DFT results

* triclinic C24H24Cl2CuN8O10 in P-1: r²SCAN+rVV10 n(N 2p) per atom summed over filled states 3.3, occupied N 2p band centre relative to the VBM -5.16 eV, n(H 1s) per atom summed over filled states 0.6, occupied H 1s band centre relative to the VBM -5.83 eV, n(Cl 3p) per atom summed over filled states 1.4, occupied Cl 3p band centre relative to the VBM -8.09 eV
* monoclinic Cs1 Fe2 I8 K1 in C2/m: r²SCAN+U+rVV10 n(Cs 5p) per atom summed over filled states 6.0, occupied Cs 5p band centre relative to the VBM -7.30 eV, n(K 3p) per atom summed over filled states 6.0, occupied K 3p band centre relative to the VBM -13.41 eV, n(Fe 3d) per atom summed over filled states 6.1, occupied Fe 3d band centre relative to the VBM -5.45 eV
* monoclinic Np1 Rb3 S6 Sr2 in C2/m: r²SCAN+rVV10 n(Rb 4p) per atom summed over filled states 6.0, occupied Rb 4p band centre relative to the VBM -10.42 eV, n(Np 6d) per atom summed over filled states 2.6, n(Np 5f) per atom summed over filled states 3.9, occupied Np 5f band centre relative to the VBM -0.99 eV, n(S 3p) per atom summed over filled states 5.0
* Y3Ag3TeS8 in R-3m: DFT (r2SCAN) n(S 3p) per atom summed over filled states 4.8, occupied S 3p band centre relative to the VBM -2.61 eV
* orthorhombic Ca3 Rh1 Sn1 in Fmmm: DFT (r2SCAN) n(Rh 4d) per atom summed over filled states 9.0, DOS-weighted average of E − EF over occupied Rh 4d states -1.72 eV, n(Sn 5s) per atom summed over filled states 1.6, DOS-weighted average of E − EF over occupied Sn 5s states -7.19 eV, n(Sn 5p) per atom summed over filled states 3.9, DOS-weighted average of E − EF over occupied Sn 5p states -1.86 eV
* monoclinic Co1 Ni1 O6 Te2 in C2: r²SCAN+U n(Ni 3d) per atom summed over filled states 8.2, occupied Ni 3d band centre relative to the VBM -2.87 eV, n(Co 3d) per atom summed over filled states 7.2, occupied Co 3d band centre relative to the VBM -2.71 eV, n(Te 5s) per atom summed over filled states 1.4, occupied Te 5s band centre relative to the VBM -8.71 eV
* cubic Cl6 Cs2 Fe1 K1 in Fm-3m: r²SCAN+U+rVV10 n(Cs 5p) per atom summed over filled states 6.0, occupied Cs 5p band centre relative to the VBM -6.00 eV, n(K 3p) per atom summed over filled states 6.0, occupied K 3p band centre relative to the VBM -11.16 eV, n(Fe 3d) per atom summed over filled states 5.7, occupied Fe 3d band centre relative to the VBM -5.61 eV
* Ag3SeS in P-1: DFT (r2SCAN) n(Ag 4d) per atom summed over filled states 9.7, DOS-weighted average of E − EF over occupied Ag 4d states -3.93 eV, n(Se 4p) per atom summed over filled states 4.8, DOS-weighted average of E − EF over occupied Se 4p states -3.12 eV, n(S 3p) per atom summed over filled states 4.8, DOS-weighted average of E − EF over occupied S 3p states -3.20 eV
* monoclinic Ga1 La1 O5 Zr1 in C2/c: DFT (r2SCAN) n(Ga 4p) per atom summed over filled states 0.7, occupied Ga 4p band centre relative to the VBM -2.85 eV, n(Zr 4d) per atom summed over filled states 1.7, occupied Zr 4d band centre relative to the VBM -2.58 eV, n(O 2p) per atom summed over filled states 4.9, occupied O 2p band centre relative to the VBM -1.62 eV
* rhombohedral Au3 Ca2 Sn2 in R-3m: DFT (r2SCAN) n(Au 5d) per atom summed over filled states 9.7, DOS-weighted average of E − EF over occupied Au 5d states -4.75 eV, n(Sn 5s) per atom summed over filled states 1.7, DOS-weighted average of E − EF over occupied Sn 5s states -7.49 eV, n(Sn 5p) per atom summed over filled states 3.4, DOS-weighted average of E − EF over occupied Sn 5p states -2.81 eV
* hexagonal Al3 Mn1 Si2 Y3 in P-62m: DFT (r2SCAN) n(Si 3p) per atom summed over filled states 3.0, DOS-weighted average of E − EF over occupied Si 3p states -2.90 eV
* La2IrAgC in P4/mmm: DFT (r2SCAN) n(Ag 4d) per atom summed over filled states 9.8, DOS-weighted average of E − EF over occupied Ag 4d states -5.13 eV, n(C 2p) per atom summed over filled states 3.2, DOS-weighted average of E − EF over occupied C 2p states -3.70 eV